| Formula | Space group | Case | Theory | Remark | Result |
|---|---|---|---|---|---|
| TaAgCo₂ | #123 | lattice parameters set to TaRuCo₂ values | DFT (r2SCAN) | - | ⟨v_F⟩ 3.092 10⁵ m/s; max. atomic spin moment m_s 0.000 μ_B |
| FeCoPtNi | #47 | - | RPBE | doubtful | ⟨v_F⟩ 3.841 10⁵ m/s |